DFT results

According to hybrid DFT (HSE06), MgCd5Hg2Se8 in Cm has an effective mass of electrons of 0.09 m0. According to vdW-DF3-opt1, a neutral selenium monovacancy in a sheet of nickel diselenide (NiSe₂) (36-atom cell) has a calculated widest DOS gap near the Fermi level EF of 0.293 eV and a calculated electronic gap between occupied and empty levels of 0.293 eV. According to hybrid DFT (HSE06), a substitutional gallium impurity at the zinc site in monoclinic Ba₂ZnAs₂ in C2/c (1 in 6) (remark: doubtful: it includes the strain energy of another functional's geometry) has a ΔE_sub of 0.75 eV. At the DFT (r2SCAN) level, a neutral platinum monovacancy in tetragonal CrPt₂Al in P4/mmm (32-atom cell) shows an electronic density of states near the Fermi level (within about 0.4 eV) of 0.481 states/eV per atom, a spin polarization near the Fermi level of 33.96 %, a total magnetic moment per cell of 31.73 μB and a maximum atom-resolved spin moment of 3.562 μB. At the v2-sregTM level, ReB2-type ruthenium diboride (101̄0) (10.0 Å film) shows an E_vac − EF of 4.99 eV. According to HSE12, monoclinic LaTl₅Te₄ in C2/m has a calculated electronic band gap of 1.51 eV. At the DFT (r2SCAN) level, tetragonal RhPtNi₂Ge₂ in P4mm shows a ΔHf of -0.42 eV/atom. According to DFT-PBEsol, a neutral titanium monovacancy in orthorhombic TiMo₅PtAl in Pmm2 (32-atom cell) has an electronic density of states near the Fermi level (within about 0.4 eV) of 0.906 states/eV per atom. According to hybrid DFT (HSE06), orthorhombic CaNbO₃ (001) (8.2 Å film) (remark: doubtful: it includes the strain energy of another functional's geometry) has a specific surface energy of 1.24 J m⁻². According to DFT (LDA), a substitutional oxygen impurity at the fluorine site (2-fold site) in tetragonal Rb₂TiF₅ in P4/mmm (1 in 20) has an electronic density of states near the Fermi level (within about 0.4 eV) of 0.354 states/eV per atom, a spin polarization near the Fermi level of 86.60 %, a total magnetic moment per cell of 3 μB and a maximum atom-resolved spin moment of 0.796 μB. At the DFT-PBEsol level, a neutral titanium antisite on the tantalum site in tetragonal Ti₂Ta₂Co in I4/mmm (25-atom cell, from the pure elements) shows an energy of formation of -0.04 eV. According to AM05, orthorhombic LiPoSeS in F222 has a calculated electronic band gap of 0.00 eV. At the DFT (r2SCAN) level, cubic Sc₆Ge₂N in Fm3̄m shows a ΔHf of -0.89 eV/atom. According to mBEEF, a substitutional platinum impurity at the nickel site in rhombohedral IrNi in R3̄m (1 in 16) (remark: doubtful: it includes the strain energy of another functional's geometry) has a ΔE_sub of 0.13 eV. According to hybrid DFT (HSE06), a neutral boron monovacancy in tetragonal Y₂Pd₆B in P4/mmm (36-atom cell) has an electronic density of states near the Fermi level (within about 0.4 eV) of 0.196 states/eV per atom. At the r²SCAN+D3(BJ)-ATM level, a substitutional antimony impurity at the hafnium site (4-fold site) in monoclinic HfZrS₃Te in P2/m (1 in 4) shows a ΔE_sub of 4.33 eV. According to optB88-vdW, a neutral phosphorus antisite on the arsenic site in orthorhombic ordered GaP₀.₇₅As₀.₂₅ in P222₁ (32-atom cell) has a calculated widest DOS gap near the Fermi level EF of 1.416 eV and a calculated electronic gap between occupied and empty levels of 1.416 eV. As measured, GaP0.75As0.25 (alloy, F-43m) has a band gap of 2.12 eV (300 K, indirect, single-crystal epitaxial film, optical measurement). At the hybrid DFT (HSE06) level, tetragonal Nb₈W (110) in I4/mmm (20.8 Å film) shows an electronic density of states near the Fermi level (within about 0.2 eV) of 1.027 states/eV per atom. According to DFT-PBEsol, a (001)-oriented surface of orthorhombic strontium tellurate (SrTeO₄) in Pbcn (7.6 Å film) has an ionization potential (IP) of 6.60 eV. At the DFT (r2SCAN) level, a substitutional fluorine impurity at the oxygen site (3-fold site) in monoclinic CaH₂PbO₂Br₂ in Cm (1 in 8) shows a ΔE_sub of 1.91 eV. According to hybrid DFT (HSE06), the (010) surface of AgCu3Au4Sn4 in C2/m (13.1 Å film) has a calculated electronic band gap of 0.00 eV. At the DFT (r2SCAN) level, monoclinic Ba₂HgAsSb (010) in P2₁/m (7.1 Å film) shows a specific surface energy of 0.64 J m⁻². At the hybrid DFT (HSE06) level, tetragonal HfTi₄N₄ (001) in I4/m (8.4 Å film) shows an electronic density of states near the Fermi level (within about 0.2 eV) of 0.347 states/eV per atom. According to TM, a 2D form of CaO₄Cl₂ has an ionization potential (IP) of 4.87 eV.